Calculated properties

At the RPBE//r2SCAN+rVV10 level, the etch step (*O)SiF3 + HF(g) + NH3(g) → *OH + NH3(g) + SiF4(g) (HF breaking the last Si-O back bond, with NH3 as the proton's relay; once the site has reacted with 1 HF) on amorphous SiO2 with an OH coverage of 4.1 nm⁻² (1.45 nm² cell, Si site starting with 1.56, 1.57 and 1.57 Å bonds to F and one 1.59 Å bond to O) (remark: not checked against measurements; a better way to the gas may need less; one patch of a glass that a learned potential made; one site of one small amorphous model; the product is barely a minimum; the surface is metastable, as it has a lower form) shows a co-desorption energy of the two gaseous products of 0.08 eV. At the HSE06 on r2SCAN geometries level, an O atom (bonded to 2 Ga and 2 Zn; 3.20 Å from the defect) at interstitial H (charge +1; as a hydroxyl; nearest metals Ga at 2.3 Å, Zn at 2.4 Å, Zn at 2.8 Å, Ga at 3.0 Å and Ga at 3.3 Å) in amorphous GaZnO_x (Ga/Zn = 5/1) (remark: such values missed their lab check; a learned potential made the glass) shows a ¹⁷O quadrupolar coupling constant C_Q of -2.98 MHz. At the r2SCAN+rVV10 level, the etch step (*C)2(*CF)CF + F(g) → (*C)2CF2 + *CF• (F• breaking the C-C dimer bond) on diamond(100)-(2×1), with one F on each dimer atom (1.01 nm² cell) (remark: this method missed its lab check on barriers; semilocal DFT tends to lower or remove radicals' barriers) shows a barrier height measured from the adsorbed state of 2.26 eV, a transition-state energy relative to the separated reactants of 2.15 eV and a reverse activation energy of 1.10 eV. According to LAK on r2SCAN geometries, rhombohedral (R3m) InGaZnO4 in which 6.25% of the In is replaced by Nb ([Nb] = 7.7×10²⁰ cm⁻³) (Ga, Zn in separate layers, ordered array of neutral dopants, undoped-host r2SCAN cell, site point group 3m, SOC off) (remark: not checked against measurements; another form is close in energy, and other methods may prefer it) has an EF − EC of 0.973 eV.